Computed values

1. Pt₄PdSr₂Sb₃ (P4̄m2, #115): r2SCAN occupation n_5p per Sb atom 3.6, barycentre of the filled part of the Sb 5p band referenced to the Fermi energy -3.94 eV
2. Co₂FeGd₂ (Immm, #71): r2SCAN occupation n_3d per Co atom 7.8, barycentre of the filled part of the Co 3d band referenced to the Fermi energy -2.13 eV
3. Cu₂Ni₅Fe (I4/mmm, #139): r2SCAN occupation n_3d per Fe atom 6.6, barycentre of the filled part of the Fe 3d band referenced to the Fermi energy -3.62 eV, occupation n_3d per Ni atom 8.8, barycentre of the filled part of the Ni 3d band referenced to the Fermi energy -2.18 eV, occupation n_3d per Cu atom 9.8, barycentre of the filled part of the Cu 3d band referenced to the Fermi energy -3.01 eV
4. C₁₈H₁₀N₂SSe (Pmn2₁, #31): r2SCAN+rVV10 occupation n_4p per Se atom 3.9, occupied Se 4p band centre relative to the VBM -2.97 eV, occupation n_3p per S atom 3.9, occupied S 3p band centre relative to the VBM -3.47 eV
5. AlTi₂Zr (Cmcm, #63): r2SCAN occupation n_4d per Zr atom 3.3, barycentre of the filled part of the Zr 4d band referenced to the Fermi energy -1.55 eV, occupation n_3d per Ti atom 2.9, barycentre of the filled part of the Ti 3d band referenced to the Fermi energy -1.19 eV, occupation n_3p per Al atom 2.5, barycentre of the filled part of the Al 3p band referenced to the Fermi energy -2.32 eV
6. Rb2SrI2Cl2 (I4/mmm): r2SCAN+rVV10 occupation n_4p per Rb atom 6.0, occupied Rb 4p band centre relative to the VBM -9.74 eV, occupation n_5p per I atom 5.7, occupied I 5p band centre relative to the VBM -0.44 eV, occupation n_3p per Cl atom 5.8, occupied Cl 3p band centre relative to the VBM -2.30 eV
7. IrGdSi (Pnma, #62): r2SCAN occupation n_3p per Si atom 2.8, barycentre of the filled part of the Si 3p band referenced to the Fermi energy -3.72 eV
8. VRhGe (P4/nmm): r2SCAN occupation n_3d per V atom 4.0, barycentre of the filled part of the V 3d band referenced to the Fermi energy -2.12 eV, occupation n_4d per Rh atom 8.4, barycentre of the filled part of the Rh 4d band referenced to the Fermi energy -3.12 eV, occupation n_4s per Ge atom 1.4, barycentre of the filled part of the Ge 4s band referenced to the Fermi energy -10.02 eV
9. C14H9MnO7 (P-1): r2SCAN+rVV10 occupation n_3d per Mn atom 5.9, occupied Mn 3d band centre relative to the VBM -1.43 eV, occupation n_1s per H atom 0.7, occupied H 1s band centre relative to the VBM -5.09 eV, occupation n_2p per C atom 2.5, occupied C 2p band centre relative to the VBM -4.91 eV
10. CaSr₂GeN (P4/mmm, #123): r2SCAN+rVV10 occupation n_4s per Ge atom 1.8, barycentre of the filled part of the Ge 4s band referenced to the Fermi energy -7.04 eV, occupation n_4p per Ge atom 4.0, barycentre of the filled part of the Ge 4p band referenced to the Fermi energy -0.62 eV, occupation n_2p per N atom 4.9, barycentre of the filled part of the N 2p band referenced to the Fermi energy -1.06 eV
11. BaIn2Sn9 (R-3m): r2SCAN occupation n_5s per Sn atom 1.6, barycentre of the filled part of the Sn 5s band referenced to the Fermi energy -6.77 eV, occupation n_5p per Sn atom 2.5, barycentre of the filled part of the Sn 5p band referenced to the Fermi energy -3.17 eV
12. ZrTiRu (P4/nmm): r2SCAN occupation n_4d per Zr atom 3.1, barycentre of the filled part of the Zr 4d band referenced to the Fermi energy -1.78 eV, occupation n_3d per Ti atom 2.8, barycentre of the filled part of the Ti 3d band referenced to the Fermi energy -1.62 eV, occupation n_4d per Ru atom 7.4, barycentre of the filled part of the Ru 4d band referenced to the Fermi energy -2.65 eV
13. IrUSi (Pnma, #62): r2SCAN occupation n_3p per Si atom 2.6, barycentre of the filled part of the Si 3p band referenced to the Fermi energy -3.60 eV
14. TiRuOsGe (F-43m): r2SCAN occupation n_3d per Ti atom 2.8, occupied Ti 3d band centre relative to the VBM -3.44 eV, occupation n_4d per Ru atom 7.5, occupied Ru 4d band centre relative to the VBM -3.41 eV, occupation n_5d per Os atom 7.2, occupied Os 5d band centre relative to the VBM -3.55 eV
15. AlGa₃Ni₄La₂ (P4̄m2, #115): r2SCAN occupation n_4s per Ga atom 1.2, barycentre of the filled part of the Ga 4s band referenced to the Fermi energy -6.70 eV, occupation n_4p per Ga atom 2.4, barycentre of the filled part of the Ga 4p band referenced to the Fermi energy -2.73 eV, occupation n_3p per Al atom 2.1, barycentre of the filled part of the Al 3p band referenced to the Fermi energy -3.02 eV
16. LiNiZnGa (F-43m): r2SCAN occupation n_4p per Ga atom 3.1, barycentre of the filled part of the Ga 4p band referenced to the Fermi energy -3.20 eV
17. dilithium naphthalenedicarboxylate (P2₁/c, #14): r2SCAN+rVV10 occupation n_1s per H atom 0.7, occupied H 1s band centre relative to the VBM -5.78 eV, occupation n_2p per C atom 2.7, occupied C 2p band centre relative to the VBM -4.91 eV, occupation n_2p per O atom 4.8, occupied O 2p band centre relative to the VBM -3.36 eV
18. Sc₄SbS₃ (P6₃/mmc, #194): r2SCAN occupation n_3d per Sc atom 2.0, barycentre of the filled part of the Sc 3d band referenced to the Fermi energy -3.14 eV, occupation n_5s per Sb atom 1.6, barycentre of the filled part of the Sb 5s band referenced to the Fermi energy -9.63 eV, occupation n_5p per Sb atom 3.9, barycentre of the filled part of the Sb 5p band referenced to the Fermi energy -2.74 eV
19. Al₃AgSr₃ (C2/m, #12): r2SCAN occupation n_4d per Ag atom 9.8, barycentre of the filled part of the Ag 4d band referenced to the Fermi energy -5.00 eV, occupation n_3p per Al atom 2.9, barycentre of the filled part of the Al 3p band referenced to the Fermi energy -1.52 eV
20. UCsSe₂ (R3̄m, #166): r2SCAN+rVV10 occupation n_5p per Cs atom 6.0, barycentre of the filled part of the Cs 5p band referenced to the Fermi energy -10.26 eV, occupation n_6d per U atom 2.0, occupation n_5f per U atom 3.1, barycentre of the filled part of the U 5f band referenced to the Fermi energy -0.66 eV, occupation n_4p per Se atom 4.7
21. MgSr₂N₂ (Ibam, #72): r2SCAN occupation n_2p per N atom 4.9, occupied N 2p band centre relative to the VBM -1.56 eV
22. PtLa₂Te (P6₃/mmc, #194): r2SCAN+rVV10 occupation n_5s per Te atom 1.6, barycentre of the filled part of the Te 5s band referenced to the Fermi energy -11.37 eV, occupation n_5p per Te atom 4.5, barycentre of the filled part of the Te 5p band referenced to the Fermi energy -3.00 eV
23. Y2CuAu4Al3 (P-4m2): r2SCAN occupation n_3p per Al atom 2.6, barycentre of the filled part of the Al 3p band referenced to the Fermi energy -3.24 eV
24. Ba3AuN (P21/m): r2SCAN+rVV10 occupation n_5p per Ba atom 6.0, barycentre of the filled part of the Ba 5p band referenced to the Fermi energy -13.84 eV, occupation n_5d per Au atom 9.9, barycentre of the filled part of the Au 5d band referenced to the Fermi energy -4.52 eV, occupation n_2p per N atom 4.7, barycentre of the filled part of the N 2p band referenced to the Fermi energy -1.76 eV
25. Co2Ni5Pt2 (C2/m): r2SCAN occupation n_3d per Co atom 7.7, barycentre of the filled part of the Co 3d band referenced to the Fermi energy -2.93 eV, occupation n_3d per Ni atom 8.8, barycentre of the filled part of the Ni 3d band referenced to the Fermi energy -2.28 eV, occupation n_5d per Pt atom 9.0, barycentre of the filled part of the Pt 5d band referenced to the Fermi energy -4.07 eV
26. Ni₆O₇ (P1̄, #2): r2SCAN+U occupation n_3d per Ni atom 8.2, occupied Ni 3d band centre relative to the VBM -3.20 eV, occupation n_2p per O atom 5.1, occupied O 2p band centre relative to the VBM -3.61 eV
27. MnGdB₄ (Pbam, #55): r2SCAN occupation n_2p per B atom 2.5, barycentre of the filled part of the B 2p band referenced to the Fermi energy -4.39 eV
28. ZnCu₆Ge (P6̄m2, #187): r2SCAN occupation n_3d per Cu atom 9.8, barycentre of the filled part of the Cu 3d band referenced to the Fermi energy -3.39 eV, occupation n_3d per Zn atom 10, barycentre of the filled part of the Zn 3d band referenced to the Fermi energy -7.77 eV, occupation n_4s per Ge atom 1.6, barycentre of the filled part of the Ge 4s band referenced to the Fermi energy -9.41 eV
29. Ga₄PtSc (Cmcm, #63): r2SCAN occupation n_3d per Sc atom 1.8, barycentre of the filled part of the Sc 3d band referenced to the Fermi energy -2.24 eV, occupation n_5d per Pt atom 8.9, barycentre of the filled part of the Pt 5d band referenced to the Fermi energy -4.46 eV, occupation n_4s per Ga atom 1.1, barycentre of the filled part of the Ga 4s band referenced to the Fermi energy -6.83 eV
30. C16H28Cu4I4N4O2S2 (P-1): r2SCAN+rVV10 occupation n_2p per C atom 2.8, occupied C 2p band centre relative to the VBM -6.64 eV, occupation n_2p per O atom 4.7, occupied O 2p band centre relative to the VBM -4.16 eV, occupation n_3p per S atom 3.9, occupied S 3p band centre relative to the VBM -4.94 eV
31. BaAsS₃ (P2₁/c, #14): r2SCAN+rVV10 occupation n_5p per Ba atom 6.0, occupied Ba 5p band centre relative to the VBM -11.74 eV, occupation n_4s per As atom 1.4, occupied As 4s band centre relative to the VBM -12.33 eV, occupation n_4p per As atom 2.9, occupation n_3p per S atom 4.8
32. C15H14N2O5W (P21): r2SCAN+rVV10 occupation n_2p per N atom 3.4, occupied N 2p band centre relative to the VBM -4.42 eV, occupation n_1s per H atom 0.7, occupied H 1s band centre relative to the VBM -5.42 eV, occupation n_5d per W atom 5.1, occupied W 5d band centre relative to the VBM -2.22 eV